Computed values

Compound & Symmetry & System & Theory & Remark & Result \\
\hline
FrCsAgAlCl6 & F-43m & - & r2SCAN meta-GGA & - & lowest zone-centre optic mode frequency (negative when imaginary) 50.24 cm^-1; average high-frequency dielectric constant 3.187; directionally averaged long-wavelength refractive index 1.785; birefringence n_∥ − n_⊥ relative to the optic axis 0.000 \\
W-Ir-Rh compound W2IrRh & I4/mmm & - & DFT (PBEsol) & - & ⟨ρλ⟩ (orientational average) 7.943 10⁻¹⁶ Ω m²; (ρλ)_ab 7.460 10⁻¹⁶ Ω m²; c-axis resistivity–mean free path product 9.124 10⁻¹⁶ Ω m²; Voigt-Reuss-Hill Poisson ratio ν_VRH 0.266; polycrystalline longitudinal sound velocity 5.632 km s⁻¹; v_t (polycrystal) 3.180 km s⁻¹ \\
Tl2GeS & I-42d & - & DFT (PBEsol) & - & E_f 0.07 eV atom⁻¹ \\
Si2Te & Cmcm & at 4 GPa & HSE06 hybrid DFT & - & DOS within ~0.2 eV of E_F 0.066 states/eV per atom \\
HfMoSi (hafnium molybdenum silicide) & Fmmm & - & r2SCAN+SOC & - & mean atomic volume 16.1 Å³/atom \\
Sc2GaN3 & Immm & - & r2SCAN meta-GGA & - & mean atomic volume 10.9 Å³/atom \\
Cu2GaBTe4 & I-4 & - & PET-MAD-S 1.6 (machine-learned potential) & - & E_f -0.12 eV atom⁻¹ \\
CsAlH4 & F-43m & - & HSE06 hybrid DFT & - & K_0 7 GPa \\
BaPdO3 (barium palladium oxide) & P6_3/mmc & - & DFT (PBEsol) & - & lowest zone-centre optic mode frequency (negative when imaginary) -60.56 cm^-1 \\
Hf2SnN MAX phase & P63/mmc & - & HSE12s & - & computed electronic band gap 0.00 eV \\
CaCuP & P63/mmc & - & r2SCAN meta-GGA & doubtful: the average over energy may be far from the value at the Fermi level itself, and can even change the other way & DOS within ~0.2 eV of E_F 0.092 states/eV per atom \\
Cs2ThAu2Te4 (cesium thorium gold telluride) & C2/m & - & DFT (PBEsol) & doubtful & mean atomic volume 36.9 Å³/atom \\